Compound; Symmetry; Functional; Remark; Result; experimental value
radium strontium palladium oxide (RaSrPd2O6); P3m1, #156; TM; -; energy of formation -1.56 eV per atom; -
YGaO2S; P4mm, #99; DFT (PBEsol); -; mean electron mass 0.25 electron masses; -
Mg3ZnS2Te2; Pmm2, #25; OFR2; -; volume 26.1 Å³ per atom; -
GaIn6P2As5; R3m, #160; DFT (PBEsol); without LO-TO splitting; top optical phonon 340 cm⁻¹; -
intermetallic Y4LaAl5; P4/mmm, #123; DFT (PBEsol); -; resistivity at 300 K 37.6 μΩ cm; -
potassium gallium disulfide; I4/mcm, #140; HISS; -; lowest optical phonon at the zone centre (negative if imaginary) 84.09 cm⁻¹; -
SnCd6S3Te4; Imm2, #44; PET-MAD-S 1.6 (machine-learned potential); without LO-TO splitting; top optical phonon 274 cm⁻¹; -
Sc3PdGa3Ge2; P-62m; LAK; -; density of states within about 0.2 eV of the Fermi level 0.409 states/eV per atom; -
HfPd2Cu; I4/mmm; HISS+SOC; -; volume 15.3 Å³ per atom; -
intermetallic MoCu2Au2; P-3m1, #164; OFR2; -; theoretical band gap 0.00 eV; -
IrZn2; Fm-3m; N12-SX; -; theoretical band gap 0.00 eV; IrZn2 (phase not stated): band gap 0 eV (a metal, no gap)
Si7C; Amm2, #38; DFT (PBEsol); -; theoretical band gap 0.00 eV; -